orthorhombic BiRhCa(010) surface [#62], 4.7 Å thick layer
functional: DFT-HSE06
remark: doubtful: it includes the strain energy of another functional's geometry
surface energy: 0.60 J/m²

AsSeCl, neutral As vacancy in a sheet, 36-atom cell
functional: DFT-PBEsol
height between the outermost atoms: 3.249 Å
mean outward shift of the defect site's first shell of neighbours: 0.042 Å
largest shift of a host atom: 0.351 Å

tetragonal Mo5Nb2Ta [#139], Zr(Nb), substitution level 1/8
functional: DFT-PBEsol
density of states within about 0.4 eV of the Fermi level: 0.603 states/eV per atom

hexagonal Nb4GeC2Sb [#187], neutral Sb(i), calculated in a cell of 32 atoms
functional: r²SCAN+SOC
density of states within about 0.4 eV of the Fermi level: 0.441 states/eV per atom

tetragonal HfYSb(100) surface [#129], 8.5 Å thick layer
functional: HSE12s
theoretical band gap: 0.00 eV

LaY5Sb6 [C2/m], (010) surface, 6.5 Å film
functional: DFT-PBEsol
work function: 3.96 eV

monoclinic Ga2AgPd8(110) surface [#12], 7.6 Å thick layer
functional: DFT-r2SCAN
theoretical band gap: 0.00 eV

MgAl2O4 [Cmcm], C substituting for O (next to 3 Al), 4.17% C
functional: DD-RSH-CAM
theoretical widest gap near the Fermi level: 4.448 eV
theoretical gap between filled and empty levels: 4.448 eV
net spin moment of the cell: 2 μB
largest spin moment on one atom: 1.100 μB

cubic Ga2Ti3N [#213], C(N), substitution level 1/4
functional: BEEF-vdW
substitution energy: 1.85 eV

orthorhombic Al2GeO5 [#58]
functional: MACE-MPA-0 (machine-learned potential)
bulk modulus: 130 GPa

cubic BiPtSb [#198], neutral Pt(Bi), 24-atom supercell, referenced to the pure elements
functional: PET-MAD-S 1.6 (machine-learned potential)
defect formation energy: 1.57 eV

double perovskite lanthanum cobalt manganese oxide [#14]
functional: DFT-HSE06
theoretical band gap: 2.67 eV